Simulation summary

clean Cu(111) surface, reaction Hf(NEtMe)4 → Hf(NEtMe)3* + NEtMe* (Hf(NEtMe)4 = tetrakis(ethylmethylamido)hafnium) at a full inhibitor layer of acetylacetone (enol) (bound by Hacac → C5H7O2* + ½ H2; 2.7 per nm²), less one molecule per cell,, 1.48 nm² of surface per supercell by r²SCAN+rVV10 (remark: an unconfirmed saddle; the inhibitors move aside, over an unknown barrier) -> Bader charge of the reacting Cu atom at the transition state 0.18 e, Bader charge of the reacting Hf atom at the transition state 2.27 e, Bader charge of the reacting N atom at the transition state -1.14 e